Relaxed structures from a DFT study of interstitial H near the interface of HfO2 on Ga-terminated GaAs(001)

They can include metastable forms and reference structures, such as a clean host or a free molecule. Learned potentials proposed many of the starting structures, and made any amorphous part.

A periodic cell (As40Ga48H3Hf38O87, net moment 1 μB), relaxed in r2SCAN:
216
Lattice="11.3358 0 0 0 11.3358 0 0.2078 -0.655 27.7449" pbc="T T T"
Ga 3.316 10.82 0.197
Ga 5.407 8.239 0.267
Ga 8.43 11.178 0.302
Ga 5.904 2.886 0.42
Ga 11.024 2.999 0.383
Ga 2.488 5.476 0.467
Ga 0.442 8.137 0.604
Ga 8.713 5.598 0.776
As 4.368 1.296 1.597
As 9.851 1.3 1.713
As 7.164 9.543 1.659
As 4.162 6.811 1.795
As 1.652 9.83 1.791
As 1.325 3.988 1.905
As 7.164 4.22 1.978
As 10.154 7.017 2.035
Ga 5.8 11.155 3.041
Ga 0.072 11.234 3.097
Ga 2.92 2.586 3.155
Ga 8.548 2.675 3.275
Ga 5.669 5.594 3.29
Ga 2.888 8.322 3.26
Ga 8.581 8.394 3.281
Ga 0.108 5.498 3.401
As 1.472 1.244 4.601
As 7.134 1.222 4.605
As 4.288 4.074 4.612
As 4.36 9.786 4.564
As 10.027 9.839 4.612
As 9.958 4.082 4.706
As 1.528 6.941 4.739
As 7.148 6.966 4.676
Ga 8.598 -0.116 6.045
Ga 5.738 2.676 6.017
Ga 2.908 11.16 6.008
Ga 0.087 2.669 6.055
Ga 2.945 5.508 6.096
Ga 8.536 5.516 6.089
Ga 0.071 8.392 6.061
Ga 5.742 8.407 6.051
As 4.324 1.264 7.418
As 9.975 6.962 7.446
As 7.167 9.81 7.447
As 10.007 1.283 7.491
As 1.5 4.09 7.454
As 7.136 4.089 7.499
As 4.353 6.962 7.484
As 1.498 9.782 7.493
Ga 2.954 2.7 8.841
Ga 0.069 5.524 8.822
Ga 8.556 8.379 8.85
Ga 0.076 -0.133 8.92
Ga 5.749 -0.114 8.857
Ga 8.592 2.693 8.917
Ga 5.75 5.552 8.922
Ga 2.918 8.359 8.914
As 1.566 1.308 10.265
As 7.156 1.268 10.312
As 4.322 4.114 10.307
As 10.015 4.158 10.298
As 1.486 6.877 10.262
As 7.168 7.005 10.315
As 4.363 9.813 10.295
As 9.923 9.787 10.286
Ga 0.202 2.772 11.641
Ga 11.342 8.292 11.579
Ga 2.971 -0.083 11.711
Ga 5.762 2.709 11.71
Ga 8.599 5.599 11.705
Ga 8.477 -0.196 11.79
Ga 2.885 5.493 11.754
Ga 5.768 8.438 11.759
As 10.09 1.323 12.896
As 1.498 9.683 12.854
As 7.169 4.206 13.112
As 4.33 6.983 13.063
As 4.379 1.348 13.197
As 9.956 6.996 13.167
As 1.51 4.086 13.269
As 7.054 9.784 13.362
Ga 11.184 10.877 14.072
Ga 8.604 2.625 14.233
Ga 2.769 8.286 14.388
Ga 5.577 5.473 14.482
Ga 0.262 5.815 14.491
Ga 6.002 0.301 14.73
Ga 3.263 2.974 14.657
Ga 8.71 8.496 14.69
O 7.571 1.279 14.91
O 9.825 9.952 14.95
O 1.625 6.967 15.056
O 4.289 4.382 15.319
H 3.305 9.275 15.462
O 0.608 -0.148 15.733
O 9.069 2.971 16.019
O 3.15 2.003 16.18
O 5.949 6.072 16.191
O 11.113 5.433 16.266
O 8.221 7.787 16.358
O 5.858 0.784 16.541
O 10.887 8.098 16.483
O 5.475 9.087 16.783
Hf 1.695 0.901 17.041
Hf 7.86 1.462 17.008
Hf 10.502 10.176 16.951
O 0.784 2.748 17.134
Hf 1.374 6.975 17.12
O 3.441 7.237 17.118
O 8.784 -0.198 17.201
O 3.377 -0.228 17.291
Hf 10.422 3.803 17.279
Hf 4.234 5.25 17.267
Hf 6.42 7.577 17.47
O 2.203 5.124 17.626
O 1.649 8.968 17.745
Hf 3.74 9.224 17.805
Hf 9.721 7.322 17.891
Hf 4.591 1.434 18.003
O 11.394 0.272 18.183
O 4.09 3.49 18.292
O 9.264 5.306 18.291
O 9.22 2.336 18.535
O 6.608 2.072 18.591
O 5.332 6.124 18.706
O 10.302 9.15 18.744
Hf 1.984 3.558 18.876
O 0.199 6.917 18.866
O 7.916 7.826 18.888
O 2.47 1.545 18.978
O 11.279 3.864 19.193
O 4.999 8.539 19.32
O 4.935 0.177 19.474
Hf 0.89 8.977 19.656
Hf 10.607 1.157 19.83
O 2.554 7.346 20.035
O 2.735 10.079 20
Hf 9.643 4.729 20.185
Hf 7.663 2.159 20.299
O 8.837 0.485 20.404
Hf 4.52 6.807 20.544
O 2.293 4.603 20.59
O 0.233 10.758 20.643
O 7.727 4.163 20.807
Hf 7.971 8.103 20.826
Hf 4.889 10.033 20.787
Hf 2.34 0.457 21.091
O 0.813 1.891 21.052
O 9.735 2.772 21.077
O 9.275 6.554 21.098
O 6.802 9.739 21.225
O 5.042 4.833 21.262
O 6.469 6.885 21.32
O 11.166 5.098 21.549
Hf 1.465 6.404 21.488
O 0.478 8.197 21.507
O 9.282 9.44 21.604
O 3.54 2.208 21.695
O 6.762 1.199 21.819
O 4.414 8.381 21.979
O 4.128 -0.091 22.191
Hf 3.447 4.098 22.237
Hf 8.088 -0.345 22.252
Hf 6.706 5.069 22.379
O 3.234 6.251 22.434
Hf 11.278 3.131 22.452
Hf 11.096 9.895 22.606
O 1.63 -0.534 22.727
Hf 10.06 6.322 23.085
O 9.893 0.207 23.175
O 1.669 3.87 23.218
Hf 4.697 1.45 23.367
O 6.414 3.194 23.43
O 8.002 6.336 23.359
O 0.713 6.429 23.523
O 9.916 4.242 23.556
O 10.149 8.33 23.685
Hf 4.189 7.708 23.877
O 0.313 1.99 24.049
O 5.55 5.693 24.011
O 7.606 10.249 24.015
O 3.948 3.425 24.187
O 2.994 1.134 24.5
O 2.307 8.331 24.514
O 4.377 9.839 24.474
O 6.042 8.02 24.684
O 0.187 10.237 24.734
Hf 2.427 10.406 24.69
O 5.965 0.859 24.83
Hf 1.941 2.915 25.077
Hf 10.544 0.702 25.171
Hf 7.129 2.555 25.154
O 3.356 6.199 25.258
O 9.726 6.311 25.291
Hf 7.429 6.592 25.319
Hf 6.226 9.93 25.337
O 9.084 2.123 25.37
Hf 1.41 6.586 25.416
O 7.824 4.484 25.472
Hf 9.915 4.278 25.583
O 0.644 4.581 25.574
Hf 10.009 8.752 25.603
Hf 4.73 4.775 25.662
O 8.108 8.357 26.132
O 0.502 1.799 26.46
O 9.768 10.577 26.545
O 5.764 3.174 26.562
O 3.101 3.873 26.638
O 11.521 7.924 26.57
O 2.44 10.656 26.61
O 5.888 6.207 26.712
O 7.128 -0.404 26.985
O 4.898 9.093 27.206
H 6.74 0.46 27.265
H 8.285 5.917 27.473
O 1.771 6.254 27.537
O 10.037 3.725 27.585

A periodic cell (As40Ga48H3Hf38O87, net moment 1 μB), relaxed in r2SCAN:
216
Lattice="11.3358 0 0 0 11.3358 0 0.2078 -0.655 27.7449" pbc="T T T"
Ga 3.361 10.846 0.187
Ga 5.493 8.293 0.284
Ga 11.158 2.793 0.433
Ga 5.923 2.868 0.444
Ga 2.48 5.535 0.454
Ga 0.412 8.187 0.583
Ga 8.594 5.649 0.835
As 4.417 1.287 1.591
As 7.197 9.693 1.552
As 9.813 1.2 1.678
As 4.175 6.845 1.766
As 1.67 9.842 1.777
As 1.339 4.02 1.883
As 7.127 4.217 2.049
As 10.152 7.009 2.005
Ga 5.817 11.125 3.045
Ga 2.949 2.608 3.126
Ga 0.069 11.227 3.087
Ga 2.894 8.329 3.247
Ga 8.548 8.449 3.201
Ga 8.608 2.659 3.253
Ga 5.641 5.628 3.314
Ga 0.092 5.497 3.4
As 7.151 1.227 4.585
As 1.492 1.254 4.566
As 4.283 4.083 4.619
As 4.358 9.788 4.567
As 10.03 9.822 4.591
As 9.963 4.081 4.711
As 1.529 6.942 4.721
As 7.155 6.999 4.652
Ga 8.605 -0.121 6.024
Ga 0.108 2.669 6.041
Ga 5.754 2.675 6.004
Ga 5.747 8.413 6.047
Ga 2.908 11.168 5.998
Ga 2.935 5.512 6.097
Ga 8.528 5.53 6.072
Ga 0.069 8.387 6.05
As 4.332 1.267 7.408
As 9.976 6.96 7.439
As 7.173 9.815 7.441
As 10.018 1.279 7.472
As 1.502 4.09 7.458
As 7.14 4.094 7.489
As 4.356 6.963 7.477
As 1.498 9.784 7.48
Ga 2.963 2.699 8.838
Ga 0.066 5.523 8.821
Ga 8.56 8.38 8.845
Ga 0.079 -0.135 8.913
Ga 5.755 -0.112 8.851
Ga 8.602 2.69 8.901
Ga 5.753 5.551 8.916
Ga 2.921 8.362 8.905
As 1.571 1.306 10.259
As 7.165 1.269 10.305
As 4.329 4.112 10.305
As 10.017 4.153 10.296
As 1.489 6.878 10.257
As 7.171 7.003 10.312
As 4.368 9.812 10.29
As 9.927 9.786 10.284
Ga 0.206 2.768 11.638
Ga 11.345 8.291 11.577
Ga 2.976 -0.085 11.707
Ga 5.77 2.707 11.707
Ga 2.889 5.492 11.748
Ga 8.601 5.596 11.704
Ga 8.481 -0.198 11.789
Ga 5.773 8.437 11.758
As 10.094 1.32 12.9
As 1.503 9.682 12.853
As 7.173 4.203 13.115
As 4.332 6.98 13.062
As 4.387 1.344 13.195
As 9.961 6.992 13.167
As 1.517 4.081 13.265
As 7.059 9.78 13.364
Ga 11.19 10.874 14.075
Ga 8.607 2.621 14.238
Ga 2.773 8.284 14.388
Ga 5.576 5.468 14.482
Ga 0.27 5.808 14.488
Ga 6.004 0.297 14.736
Ga 3.267 2.965 14.656
Ga 8.715 8.49 14.695
O 7.573 1.276 14.917
O 9.835 9.944 14.954
O 1.627 6.966 15.059
O 4.289 4.376 15.321
H 3.31 9.267 15.466
O 0.616 -0.155 15.739
O 9.073 2.963 16.026
O 3.151 1.988 16.177
O 5.948 6.068 16.192
O 11.126 5.417 16.264
O 8.223 7.785 16.367
O 10.885 8.088 16.493
O 5.863 0.774 16.551
O 5.474 9.081 16.799
Hf 1.707 0.887 17.049
Hf 7.867 1.453 17.013
Hf 10.511 10.167 16.954
O 0.789 2.734 17.149
Hf 1.374 6.968 17.123
O 3.442 7.231 17.13
O 8.795 -0.205 17.203
O 3.389 -0.24 17.311
Hf 10.429 3.797 17.282
Hf 4.236 5.243 17.269
Hf 6.424 7.569 17.473
O 2.206 5.117 17.628
O 1.651 8.963 17.756
Hf 3.745 9.21 17.828
Hf 9.719 7.325 17.91
Hf 4.599 1.424 18.019
O 11.405 0.259 18.193
O 4.094 3.482 18.291
O 9.258 5.302 18.29
O 9.228 2.32 18.544
O 6.616 2.059 18.6
O 5.335 6.112 18.713
O 10.307 9.148 18.752
Hf 1.984 3.548 18.874
O 0.201 6.914 18.868
O 7.908 7.829 18.899
O 2.486 1.54 18.984
O 11.282 3.879 19.193
O 5.011 8.531 19.341
O 4.931 0.185 19.51
Hf 0.893 8.965 19.664
Hf 10.611 1.127 19.841
O 2.553 7.338 20.042
O 2.743 10.071 20.023
Hf 9.634 4.725 20.181
Hf 7.676 2.137 20.306
O 8.838 0.458 20.412
O 2.296 4.585 20.596
Hf 4.534 6.789 20.554
O 0.231 10.736 20.654
O 7.731 4.136 20.836
Hf 7.938 8.083 20.841
Hf 4.883 10.029 20.817
O 0.83 1.883 21.04
Hf 2.369 0.462 21.109
O 9.752 2.76 21.07
O 9.274 6.561 21.072
O 5.049 4.794 21.28
O 6.459 6.843 21.346
O 6.789 9.725 21.279
O 11.169 5.118 21.522
Hf 1.476 6.393 21.491
O 0.463 8.174 21.518
O 9.27 9.404 21.63
O 3.534 2.191 21.733
O 6.782 1.196 21.842
O 4.395 8.372 21.98
O 4.16 -0.087 22.233
Hf 3.444 4.083 22.248
Hf 8.094 -0.361 22.272
Hf 11.312 3.157 22.409
Hf 6.693 4.985 22.424
O 3.25 6.239 22.432
Hf 11.11 9.882 22.609
O 1.64 -0.535 22.732
O 9.933 0.208 23.118
Hf 10.054 6.374 23.058
O 1.665 3.94 23.23
O 7.998 6.29 23.328
Hf 4.749 1.472 23.42
O 6.352 3.115 23.534
O 9.925 4.286 23.498
O 0.697 6.428 23.531
O 10.139 8.354 23.732
Hf 4.173 7.685 23.872
O 0.363 2.03 24.003
O 5.561 5.676 24.039
O 7.659 10.297 24.08
O 3.921 3.437 24.209
O 3.006 1.146 24.533
O 2.286 8.336 24.514
O 4.374 9.793 24.494
O 6.066 8.022 24.576
O 0.197 10.263 24.749
Hf 2.442 10.423 24.693
O 5.94 0.774 24.916
Hf 10.563 0.74 25.081
Hf 1.953 2.94 25.075
O 9.163 2.217 25.17
O 3.333 6.188 25.246
Hf 7.151 2.452 25.322
O 9.662 6.296 25.266
Hf 7.416 6.568 25.286
Hf 6.222 9.868 25.345
Hf 1.389 6.628 25.415
Hf 9.895 4.275 25.473
O 7.791 4.446 25.51
O 0.585 4.588 25.626
Hf 9.93 8.857 25.622
Hf 4.735 4.764 25.689
O 8.038 8.366 26.107
O 9.581 -0.584 26.382
O 0.523 1.787 26.442
O 5.699 3.173 26.628
O 3.07 3.903 26.642
O 11.435 7.966 26.564
O 2.448 10.636 26.619
O 5.876 6.258 26.696
O 5.016 9.187 27.184
O 7.623 1.506 27.266
H 8.245 5.916 27.461
O 1.753 6.309 27.519
H 9.068 2.797 27.553
O 9.786 3.478 27.596
Ga 8.227 -0.287 27.702

A periodic cell (As40Ga48H3Hf38O87, charge -1), relaxed in r2SCAN:
216
Lattice="11.3358 0 0 0 11.3358 0 0.2078 -0.655 27.7449" pbc="T T T"
Ga 3.368 10.881 0.233
Ga 6.227 2.792 0.255
Ga 5.393 8.25 0.273
Ga 8.4 11.173 0.308
Ga 11.018 3.004 0.399
Ga 2.473 5.484 0.476
Ga 0.446 8.166 0.62
Ga 8.707 5.599 0.807
As 4.478 1.357 1.564
As 9.831 1.306 1.72
As 7.159 9.538 1.682
As 4.152 6.824 1.805
As 1.661 9.864 1.794
As 1.334 3.982 1.918
As 7.134 4.239 1.989
As 10.161 7.031 2.044
Ga 5.793 11.179 3.031
Ga 2.973 2.563 3.115
Ga 0.072 11.255 3.099
Ga 8.534 2.716 3.27
Ga 5.672 5.613 3.298
Ga 2.885 8.347 3.261
Ga 8.584 8.398 3.296
Ga 0.116 5.506 3.403
As 7.14 1.239 4.609
As 1.488 1.269 4.593
As 4.287 4.087 4.612
As 4.365 9.805 4.571
As 10.029 9.857 4.619
As 9.964 4.096 4.714
As 1.532 6.957 4.745
As 7.143 6.985 4.696
Ga 8.601 -0.092 6.047
Ga 0.102 2.687 6.05
Ga 5.743 2.694 6.011
Ga 2.908 11.179 6.002
Ga 2.953 5.521 6.095
Ga 8.54 5.532 6.091
Ga 0.073 8.41 6.062
Ga 5.745 8.434 6.06
As 4.326 1.284 7.418
As 10.016 1.306 7.495
As 1.504 4.111 7.462
As 7.139 4.106 7.506
As 4.356 6.983 7.491
As 9.977 6.982 7.451
As 1.5 9.803 7.497
As 7.169 9.837 7.459
Ga 2.96 2.719 8.842
Ga 0.072 5.546 8.826
Ga 0.08 -0.11 8.922
Ga 5.749 -0.086 8.862
Ga 8.6 2.715 8.92
Ga 5.757 5.574 8.923
Ga 2.919 8.38 8.915
Ga 8.56 8.4 8.853
As 1.569 1.332 10.272
As 7.158 1.296 10.319
As 4.324 4.139 10.308
As 10.021 4.181 10.308
As 1.485 6.901 10.269
As 7.177 7.023 10.323
As 4.361 9.837 10.299
As 9.926 9.81 10.291
Ga 11.343 8.317 11.587
Ga 2.967 -0.062 11.718
Ga 5.766 2.745 11.711
Ga 0.211 2.801 11.65
Ga 8.61 5.621 11.722
Ga 8.478 -0.173 11.79
Ga 2.885 5.514 11.755
Ga 5.768 8.458 11.753
As 10.092 1.349 12.896
As 1.497 9.702 12.87
As 7.174 4.231 13.131
As 4.334 7 13.056
As 4.376 1.388 13.192
As 9.962 7.027 13.188
As 1.508 4.125 13.286
As 7.05 9.802 13.357
Ga 11.165 10.891 14.071
Ga 8.61 2.645 14.246
Ga 2.794 8.311 14.395
Ga 5.59 5.52 14.498
Ga 0.272 5.862 14.529
Ga 6.013 0.341 14.693
Ga 3.274 3.023 14.661
Ga 8.693 8.52 14.71
O 7.608 1.27 14.909
O 9.806 9.979 14.96
O 1.661 6.988 15.091
O 4.307 4.422 15.327
H 3.376 9.291 15.437
O 0.574 -0.107 15.73
O 9.049 2.999 16.038
O 3.141 2.067 16.189
O 5.953 6.132 16.203
O 11.087 5.481 16.288
O 8.229 7.83 16.389
O 5.834 0.869 16.486
O 10.923 8.149 16.497
O 5.502 9.16 16.846
Hf 1.661 0.953 17.02
Hf 7.839 1.483 17.021
Hf 10.485 10.212 16.961
O 0.778 2.804 17.112
O 3.33 -0.184 17.173
O 8.759 -0.172 17.215
Hf 1.433 7.046 17.156
O 3.497 7.301 17.189
Hf 10.41 3.843 17.289
Hf 4.247 5.288 17.282
Hf 6.401 7.616 17.527
O 2.214 5.168 17.635
O 1.7 9.023 17.783
Hf 9.742 7.348 17.891
Hf 3.796 9.363 17.9
Hf 4.56 1.423 17.958
O 11.373 0.326 18.178
O 4.091 3.507 18.287
O 9.273 5.337 18.315
O 6.56 2.012 18.633
O 9.178 2.37 18.553
O 5.363 6.095 18.731
O 10.313 9.184 18.747
Hf 1.999 3.582 18.87
O 0.222 6.96 18.873
O 7.936 7.836 18.913
O 2.484 1.556 18.957
O 4.927 -0.115 19.192
O 11.275 3.859 19.196
O 5.05 8.488 19.36
Hf 0.898 8.999 19.672
Hf 10.607 1.183 19.846
O 2.737 10.097 20.027
O 2.559 7.364 20.053
Hf 9.641 4.735 20.204
Hf 7.664 2.169 20.305
O 8.843 0.497 20.415
O 2.299 4.628 20.578
Hf 4.527 6.797 20.56
O 0.239 10.785 20.653
O 7.727 4.167 20.827
Hf 4.907 10.022 20.802
Hf 7.967 8.093 20.856
Hf 2.321 0.465 21.134
O 0.816 1.913 21.055
O 9.736 2.779 21.09
O 9.288 6.564 21.11
O 5.048 4.819 21.284
O 6.468 6.872 21.35
O 6.809 9.74 21.258
Hf 1.465 6.42 21.496
O 0.486 8.218 21.52
O 11.172 5.103 21.551
O 9.285 9.447 21.618
O 3.52 2.225 21.686
O 6.743 1.192 21.797
O 4.408 8.394 21.977
O 4.167 -0.037 22.134
Hf 3.434 4.107 22.241
Hf 8.098 -0.336 22.267
Hf 6.697 5.045 22.423
O 3.237 6.261 22.438
Hf 11.273 3.137 22.472
Hf 11.099 9.904 22.628
O 1.646 -0.534 22.745
Hf 10.063 6.325 23.105
O 9.904 0.223 23.172
O 1.657 3.889 23.217
Hf 4.735 1.495 23.374
O 8.004 6.336 23.363
O 6.372 3.16 23.461
O 0.719 6.443 23.524
O 9.92 4.253 23.562
O 10.159 8.341 23.698
Hf 4.169 7.731 23.89
O 5.549 5.696 24.026
O 7.638 10.251 24.03
O 0.332 1.985 24.052
O 3.925 3.449 24.187
O 3.013 1.148 24.492
O 2.285 8.36 24.525
O 4.361 9.849 24.455
O 6.036 8.027 24.671
O 0.188 10.26 24.747
Hf 2.428 10.43 24.73
O 5.97 0.838 24.822
Hf 1.946 2.928 25.08
Hf 10.542 0.723 25.19
Hf 7.118 2.552 25.248
O 3.337 6.24 25.262
O 9.739 6.315 25.291
Hf 7.424 6.594 25.327
Hf 6.223 9.933 25.329
O 9.107 2.156 25.355
Hf 1.393 6.603 25.43
O 7.833 4.49 25.464
Hf 9.913 4.278 25.6
O 0.638 4.591 25.569
Hf 9.999 8.772 25.615
Hf 4.712 4.796 25.676
O 8.113 8.341 26.136
O 0.499 1.809 26.47
O 5.718 3.269 26.553
O 3.064 3.899 26.634
O 11.511 7.95 26.586
O 9.755 10.599 26.552
O 2.471 10.692 26.643
O 5.886 6.232 26.714
O 7.075 -0.514 27.006
H 6.957 0.498 27.068
O 4.863 9.075 27.195
H 8.302 5.909 27.475
O 1.753 6.264 27.548
O 10.046 3.74 27.603

A periodic cell (As40Ga48H3Hf38O87, charge +1), relaxed in HSE06:
216
Lattice="11.3358 0 0 0 11.3358 0 0.2078 -0.655 27.7449" pbc="T T T"
Ga 5.508 8.306 0.231
Ga 3.383 10.865 0.213
Ga 8.468 0.098 0.439
Ga 5.921 2.793 0.44
Ga 11.088 3.028 0.381
Ga 2.508 5.554 0.476
Ga 0.429 8.176 0.588
Ga 8.74 5.564 0.799
As 4.403 1.294 1.632
As 7.191 9.679 1.619
As 10.025 1.344 1.813
As 4.233 6.871 1.759
As 1.714 9.823 1.781
As 1.366 4.048 1.909
As 7.195 4.166 1.976
As 10.167 7.034 2.027
Ga 0.2 11.232 3.146
Ga 5.826 11.18 3.1
Ga 2.967 2.654 3.158
Ga 8.632 8.473 3.242
Ga 8.618 2.69 3.314
Ga 5.721 5.606 3.257
Ga 2.943 8.332 3.263
Ga 0.134 5.535 3.416
As 7.186 1.241 4.625
As 1.564 1.281 4.616
As 4.342 4.114 4.611
As 7.197 7.009 4.621
As 4.395 9.798 4.583
As 10.088 9.865 4.612
As 10.005 4.114 4.728
As 1.573 6.963 4.74
Ga 5.787 2.705 6.025
Ga 5.79 8.41 6.045
Ga 2.968 11.186 6.036
Ga 8.649 -0.106 6.058
Ga 0.14 2.689 6.062
Ga 2.984 5.528 6.103
Ga 8.573 5.563 6.079
Ga 0.116 8.409 6.069
As 4.382 1.286 7.431
As 10.019 6.982 7.45
As 7.214 9.812 7.444
As 10.057 1.298 7.49
As 1.548 4.105 7.462
As 7.18 4.124 7.491
As 4.398 6.977 7.482
As 1.542 9.802 7.495
Ga 0.108 5.535 8.826
Ga 0.117 -0.121 8.927
Ga 5.8 -0.109 8.86
Ga 2.997 2.711 8.852
Ga 8.634 2.712 8.907
Ga 5.787 5.565 8.926
Ga 2.961 8.372 8.913
Ga 8.599 8.39 8.861
As 1.605 1.315 10.269
As 7.206 1.276 10.303
As 4.364 4.124 10.311
As 10.052 4.165 10.296
As 1.529 6.889 10.26
As 7.201 7.016 10.318
As 4.405 9.819 10.296
As 9.966 9.799 10.292
Ga 0.231 2.774 11.64
Ga 11.384 8.299 11.58
Ga 3.011 -0.081 11.71
Ga 5.802 2.706 11.701
Ga 8.628 5.601 11.698
Ga 8.515 -0.189 11.793
Ga 2.921 5.498 11.754
Ga 5.806 8.447 11.769
As 10.125 1.323 12.908
As 1.538 9.692 12.863
As 7.207 4.195 13.101
As 4.369 6.979 13.073
As 4.418 1.342 13.189
As 9.993 6.992 13.152
As 1.543 4.081 13.258
As 7.096 9.79 13.365
Ga 11.22 10.878 14.092
Ga 8.633 2.622 14.245
Ga 2.784 8.258 14.385
Ga 5.595 5.424 14.469
Ga 0.284 5.798 14.481
Ga 6.029 0.299 14.733
Ga 3.274 2.94 14.652
Ga 8.756 8.485 14.679
O 7.579 1.297 14.924
O 9.864 9.94 14.957
O 1.62 6.97 15.052
O 4.289 4.357 15.306
H 3.296 9.281 15.469
O 0.621 -0.146 15.763
O 9.093 2.96 16.033
O 3.145 1.973 16.176
O 5.987 5.986 16.183
O 11.146 5.407 16.258
O 8.261 7.739 16.332
O 10.903 8.09 16.504
O 5.874 0.759 16.551
O 5.531 9.003 16.696
Hf 7.871 1.456 17.011
O 3.444 7.187 17.041
Hf 10.515 10.173 16.96
Hf 1.712 0.889 17.08
Hf 1.373 6.952 17.119
O 8.807 -0.196 17.205
O 0.797 2.734 17.187
Hf 4.236 5.215 17.248
O 3.398 -0.245 17.334
Hf 10.437 3.804 17.289
Hf 6.478 7.509 17.406
O 2.214 5.118 17.66
Hf 3.783 9.167 17.653
O 1.691 8.928 17.77
Hf 9.74 7.325 17.911
Hf 4.606 1.422 18.019
O 11.411 0.246 18.217
O 4.084 3.474 18.295
O 9.261 5.302 18.28
O 6.617 2.073 18.581
O 9.22 2.327 18.557
O 5.319 6.14 18.675
O 10.319 9.145 18.752
Hf 1.978 3.547 18.897
O 0.198 6.905 18.872
O 7.909 7.823 18.87
O 2.473 1.544 19.009
O 11.266 3.878 19.21
O 4.906 8.567 19.28
O 4.957 0.223 19.526
Hf 0.906 8.972 19.667
Hf 10.584 1.14 19.84
O 2.506 7.328 20.054
O 2.688 10.101 20.095
Hf 9.608 4.716 20.173
Hf 7.649 2.133 20.303
O 8.822 0.464 20.422
Hf 4.477 6.811 20.494
O 2.249 4.577 20.637
O 0.205 10.748 20.685
O 7.688 4.143 20.801
Hf 7.925 8.093 20.81
Hf 4.82 10.037 20.762
O 0.765 1.887 21.074
O 9.7 2.769 21.089
O 9.238 6.548 21.078
Hf 2.275 0.448 21.152
O 4.969 4.842 21.245
O 6.746 9.713 21.245
O 6.424 6.862 21.274
Hf 1.416 6.387 21.492
O 0.441 8.187 21.518
O 11.107 5.098 21.565
O 9.236 9.408 21.62
O 6.777 1.187 21.838
O 3.485 2.201 21.773
O 4.37 8.352 21.946
O 4.079 -0.108 22.212
Hf 8.043 -0.374 22.253
Hf 3.412 4.101 22.282
Hf 6.643 5.058 22.327
Hf 11.241 3.152 22.452
O 3.175 6.241 22.452
Hf 11.049 9.869 22.617
O 1.563 10.79 22.793
Hf 10.004 6.329 23.078
O 9.858 0.185 23.194
O 1.629 3.874 23.251
O 7.946 6.321 23.3
Hf 4.604 1.417 23.407
O 6.293 3.168 23.393
O 0.648 6.429 23.537
O 9.88 4.254 23.586
O 10.09 8.333 23.727
Hf 4.111 7.667 23.826
O 5.516 5.662 24.013
O 0.238 2.026 24.069
O 7.597 10.283 24.064
O 3.886 3.408 24.247
O 2.92 1.116 24.539
O 5.992 8.015 24.55
O 2.258 8.311 24.528
O 4.317 9.801 24.461
Hf 2.366 10.381 24.724
O 11.453 10.23 24.811
O 5.914 0.809 24.858
Hf 10.504 0.702 25.148
Hf 7.063 2.525 25.077
Hf 1.878 2.925 25.108
O 3.321 6.162 25.237
Hf 7.355 6.573 25.24
O 9.6 6.331 25.285
Hf 6.147 9.85 25.282
O 9.013 2.11 25.432
O 7.734 4.466 25.416
Hf 1.37 6.585 25.42
Hf 9.831 4.312 25.602
O 0.577 4.593 25.609
Hf 9.887 8.771 25.63
Hf 4.702 4.749 25.684
O 7.95 8.372 26.103
O 0.503 1.77 26.463
O 9.559 10.635 26.534
O 5.8 3.067 26.586
O 11.411 7.91 26.57
O 2.47 10.607 26.641
O 3.09 3.894 26.673
O 5.856 6.246 26.682
H 8.207 1.386 27.031
O 5.113 9.274 27.194
H 8.308 5.821 27.435
O 7.496 0.888 27.479
O 1.778 6.313 27.523
O 10.032 3.682 27.582
